| Formula | Space group | Case | Theory | ΔV/V [%] |
|---|---|---|---|---|
| Pd9Ni2Au | No. 123 | pressure: 6 GPa | PBEsol | -2.734 |
| C2H6O6 | No. 14 | pressure: 6 GPa | HSE06+D3 | -15.33 |
| Cs2NaSbO4 | No. 82 | pressure: 1.5 GPa | HSE06 | -4.680 |
| C14 TiCr2 | No. 194 | pressure: 9 GPa | r2SCAN | -3.855 |